DD-RSH-CAM gives Pb on Hf's site in monoclinic HfO2 (space group P21/c) (remark: this charge state isn't settled) a closest lead–oxygen distance, charge state +2 of 2.07 Å, a lead displacement from the lattice site in the +2 charge state of 0.21 Å, a closest lead–oxygen distance, charge state 0 of 2.08 Å, a lead displacement from the lattice site in the 0 charge state of 0.04 Å, a closest lead–oxygen distance, charge state -2 of 2.22 Å and a lead displacement from the lattice site in the -2 charge state of 0.12 Å.

DD-RSH-CAM predicts that Pb_Ti in anatase TiO2 (remark: this charge state isn't settled) has a closest lead–oxygen distance, charge state +4 of 2.01 Å, a lead displacement from the lattice site in the +4 charge state of 0.20 Å, a closest lead–oxygen distance, charge state +3 of 2.01 Å, a lead displacement from the lattice site in the +3 charge state of 0.13 Å, a closest lead–oxygen distance, charge state +1 of 2.07 Å and a lead displacement from the lattice site in the +1 charge state of 0.00 Å.

DD-RSH-CAM predicts that Pb on Si's site in Si2ON2 (space group Cmc21) has a closest lead–oxygen distance, charge state -2 of 2.12 Å, a lead displacement from the lattice site in the -2 charge state of 1.64 Å, a closest lead–nitrogen distance, charge state -4 of 2.29 Å and a lead displacement from the lattice site in the -4 charge state of 1.63 Å.

HSE gives Pb_Sr in cubic SrTiO3 a closest lead–oxygen distance, charge state 0 of 2.65 Å and a lead displacement from the lattice site in the 0 charge state of 0.05 Å.

r²SCAN gives Pb_Ta in B-Ta2O5 a closest lead–oxygen distance, charge state -3 of 2.23 Å and a lead displacement from the lattice site in the -3 charge state of 0.18 Å.

r²SCAN predicts that Pb_Zr in polar orthorhombic ZrO2 (remark: this charge state isn't settled) has a closest lead–oxygen distance, charge state +2 of 2.06 Å and a lead displacement from the lattice site in the +2 charge state of 0.13 Å.

r²SCAN predicts that Pb_Hf in ordered Hf0.5Zr0.5O2 (space group Cmmm, no. 65) (remark: this charge state isn't settled) has a closest lead–oxygen distance, charge state +1 of 2.12 Å and a lead displacement from the lattice site in the +1 charge state of 0.11 Å.

HSE gives Pb_Si in α-quartz SiO2 (space group P3_221, no. 154) a closest lead–oxygen distance, charge state +1 of 1.96 Å, a lead displacement from the lattice site in the +1 charge state of 0.68 Å, a closest lead–oxygen distance, charge state 0 of 1.98 Å, a lead displacement from the lattice site in the 0 charge state of 0.14 Å, a closest lead–oxygen distance, charge state -1 of 2.12 Å and a lead displacement from the lattice site in the -1 charge state of 0.24 Å.

r²SCAN predicts that Pb on Ga's site in ZnInGaO4 (space group R3m) (remark: this charge state isn't settled) has a closest lead–oxygen distance, charge state 0 of 2.16 Å and a lead displacement from the lattice site in the 0 charge state of 0.06 Å.

r²SCAN gives Pb on Ga's site in β-Ga2O3 (space group C2/m) (on the 4i site with 6 O neighbours at a mean 2.00 Å) a closest lead–oxygen distance, charge state +1 of 2.09 Å, a lead displacement from the lattice site in the +1 charge state of 0.07 Å, a closest lead–oxygen distance, charge state 0 of 2.20 Å, a lead displacement from the lattice site in the 0 charge state of 0.20 Å, a closest lead–oxygen distance, charge state -1 of 2.29 Å and a lead displacement from the lattice site in the -1 charge state of 0.29 Å.